DFT results

Formula; System; Method; Remark; Result
W(110) (clean surface); inhibitor layer of butyltrihydroxysilane (bound by Si(nBu)(OH)3 → SiC4H11O3* + ½ H2), surface cell area 1.48 nm²; rev-vdW-DF2//r2SCAN+rVV10; r2SCAN+rVV10 missed its lab check on layers' densities and losses; "coverage-dependent reaction energy per added molecule (0 to 0.7 molecules per nm²) -2.29 eV; coverage-dependent reaction energy per added molecule (0.7 to 1.3 molecules per nm²) -2.48 eV; coverage-dependent reaction energy per added molecule (1.3 to 2 molecules per nm²) -2.46 eV; coverage-dependent reaction energy per added molecule (2 to 2.7 molecules per nm²) -2.44 eV; coverage-dependent reaction energy per added molecule (2.7 to 3.4 molecules per nm²) -2.76 eV; coverage-dependent reaction energy per added molecule (3.4 to 4 molecules per nm²) -2.96 eV"
thermal CoSi ALD with the precursor [Co(acac)3] pulsed before the co-reactant Si2H6 on the mixed Co–Si termination of CoSi(100); doses: 10 Pa for 2 s then 100 Pa for 10 s, with 5 s purges, acac: acetylacetonate; a mean-field microkinetic model on RPBE//rev-vdW-DF2 (worse than guessing on published processes); "this model missed its lab check; the model has no sink for the precursor's carbon, so any that stays limits growth; no growth of CoSi; that may be false, as this functional puts deposition too far uphill"; "net per-cycle Co growth at 400 °C 0.00 atoms/nm²; net per-cycle Si growth at 400 °C 0.00 atoms/nm²"
InGaZnO4 (amorphous, low density, 5.24 g/cm³); "O atom (of a hydroxyl; neighbours Zn at 2.11 Å (which has 4 O), In at 2.28 Å (6 O), In at 2.37 Å (6 O); H at 0.975 Å; 0.97 Å from the defect) at interstitial H (charge +1; as a hydroxyl; nearest metals Zn at 2.5 Å, Zn at 2.5 Å, In at 2.8 Å, In at 2.8 Å and Ga at 2.9 Å)"; DFT-r2SCAN; "such values missed their lab check; a learned potential made the glass; includes a lasting rearrangement of the glass"; "¹⁷O QCC (C_Q) -5.89 MHz; electric-field-gradient (EFG) asymmetry η 0.40"
amorphous Al2O3 film surface with an areal OH density of 7.2/nm²; "reaction [C3H4F3S]* + MoCl5 → Cl* + [C3H4F3S]MoCl4 at a full inhibitor layer of CF3C2H4SH (bound by CF3C2H4SH + OH* → C3H4SF3* + H2O; 2.7 per nm²), A = 1.11 nm², P = 10 Pa"; transition-state theory on optB88-vdW//r2SCAN+rVV10; "not checked against measurements; no saddle was found; one patch of a glass that a learned potential made; the products lie above the transition state; the slab has a lower form; with estimated vibrations"; log10 of the fraction of impinging molecules that react at 400 °C 0.0
gaseous CoCp(CO)(PF3); -; ωB97M-V//PBE0-D3(BJ); -; spin multiplicity 2S+1 of the electronic ground state 1
orthorhombic Hf0.5Zr0.5O2 MIM structure (W(001) electrodes, O excess of 6.0 atoms/nm²); "W atom (bonded to 2 O at 2.04 to 2.07 Å and 6 W at 2.64 to 3.12 Å; in the electrode's outer plane that the polarization points towards) in a stack"; DFT-r2SCAN; "one small model of the interface; the stack has a lower, rebuilt form"; net atomic charge of W from Bader analysis of the ground state 0.73 e
beta-silicon nitride; S-on-N substitution, Wyckoff 2c, CN = 3 (Si), d_avg = 1.73 Å; DD-RSH-CAM; -; "closest sulfur–silicon distance, charge state +1 2.11 Å; S dopant offset from the lattice site at q = +1 0.01 Å; closest sulfur–silicon distance, charge state -1 2.04 Å; S dopant offset from the lattice site at q = -1 0.22 Å"
Ti-terminated L10 TiAl(110) with a flat, clean surface; primitive surface mesh; PBEsol + Boltzmann transport; "the same calculation in r2SCAN missed its lab check on pure metals; a lower electronic state was found but not used"; "fraction of drift momentum lost in surface scattering, 1 - p (0 if specular) 0.093; resistivity size-effect coefficient per surface, Δρ × t, thick-film limit, average over current directions 1.50 μΩ cm nm; (ρ − ρ_bulk)·d per surface of a thick film, current parallel to [1-10] 1.91 μΩ cm nm; (ρ − ρ_bulk)·d per surface of a thick film, current parallel to [001] 1.09 μΩ cm nm; non-specularity 1 − p of electron scattering, unrelaxed geometry (0 if specular) 0.102; (ρ_film − ρ0)·t/2 for a thick film with two identical, totally diffuse surfaces 16.17 μΩ cm nm"
near-interface N dangling bond with three Ga back bonds for SiO2 on polar-oriented Al0.25Ga0.75N; 0.9 Å into the Al0.25Ga0.75N from interface 2, the N face, (000-1), of Al0.25Ga0.75N against SiO2, total charge +1, reaction: N-H + H on an anion → bare N + H2; HISS; "one path at one site in one model; not checked against measurements"; EIS relative to isolated DB⁰ + H2(g) + h⁺ at the Al0.25Ga0.75N VBM -6.35 eV
gas-phase reaction BH2OCH(CH2N(CH3)2)(CH3) → CH3CHCHN(CH3)CH3 + BH2OH; -; CCSD(T)//PBE0-D3(BJ); not checked against measurements; ΔH_rxn at 298 K 90.3 kJ mol⁻¹
reaction of PtCl2(CO)2 with SiH4 to form Pt(SiH3)Cl(CO)2 and HCl in the gas phase; -; ωB97X-D3(BJ); -; "d(Pt-Cl) for the reacting bond of reactant 1 2.28 Å; BO_Mayer(Pt–Cl) of the reacting bond in reactant 1 0.81; first reactant's Hirshfeld charge on platinum 0.33 e; internuclear distance of the reacting H–Si bond in the second reactant 1.48 Å; MBO(H–Si) for the reacting bond in the second reactant 0.96"
initially bare C-type (bixbyite) In2O3(111) after HBr adsorption to a surface coverage of 3.4 per square nanometer; removal of one surface atom as H2O(g), 1.78 nm² supercell; r2SCAN+rVV10; "not checked against measurements; an upper bound"; energy of removal at the most favourable site found, using surface ligands where any are needed 0.83 eV